Computed values

RPBE//rev-vdW-DF2 gives the C(CH2CH3)CH2CH2CHCHCH ring adsorbed on Mo(321) (remark: the same calculation in rev-vdW-DF2 missed its lab check on binding energies) a harmonic free energy of adsorption at 10 Pa and 200 °C of 0.22 eV, a harmonic free energy of adsorption at 10 Pa and 300 °C of 0.52 eV and a harmonic free energy of adsorption at 10 Pa and 400 °C of 0.82 eV.